When neutral loss of O2CH on electron ionization of gaseous Ga(O2CH)2 (products: Ga(O2CH)⁺ + O2CH + 2 e⁻) is calculated with CCSD(T)//ωB97X-D3(BJ) (remark: not checked against measurements), the thermochemical threshold E_th(0 K) is 11.84 eV.
We ran r2SCAN+rVV10 on SiH2(NMe2)2 adsorbed on a free monolayer of MoS2 (coverage 0.72 per nm², intact) and found that its closest-contact distance between adsorbate H and surface S atoms not bonded to each other is 2.92 Å and its maximum change in Si–N bond length upon adsorption is 0.016 Å.
When the band of the bend of OH bonded to Ta (the highest in wavenumber of 3 such; one mode per cell) on amorphous Ta2O5 slab bearing 4.7 OH per square nanometer of surface (1.3 nm² cell) is calculated with r2SCAN+rVV10 (remark: not checked against measurements; one small patch, and a learned potential made the glass), the IR intensity per cell with the field normal to the surface is 89 km/mol.
We ran r2SCAN ΔSCF on r2SCAN+rVV10 geometries on a C atom (bonded to 3 H and Al) of intact adsorbed AlMe3 on hydroxylated monoclinic HfO2(-111), with 2.3 terminal OH and 2.3 bridging OH per nm² (coverage 0.76 per nm²) (remark: not checked against measurements) and found that its C 1s binding energy shift relative to C bonded to 3 H and Al in gas-phase trimethylaluminum is -1.76 eV, its initial-state component of the C 1s chemical shift with respect to C with one Al and 3 H neighbours in trimethylaluminium vapour is -0.70 eV and its final-state (screening) part of the C 1s shift (relative to C bonded to 3 H and Al in gaseous AlMe3) is -1.06 eV.